Formula; Symmetry; Case; Method; Remark; Result
V3AlC2; P63/mmc, no. 194; -; PET-OMat-S (machine-learned potential); -; min. optical phonon freq. at Γ (imag. as negative) 84.76 cm⁻¹
La5Sb3; P63/mcm, no. 193; cell parameters taken from La5Pb3; DFT (r2SCAN); without LO-TO splitting; highest-frequency Γ mode without LO–TO splitting 137 cm⁻¹
MgGe2O4; Imma, no. 74; -; DFT (LDA); -; electron band mass 0.55 m0
In2SnO5; Pnma, no. 62; -; DFT (r2SCAN); doubtful: it includes the strain energy of another functional's geometry; formation energy -1.7 eV/atom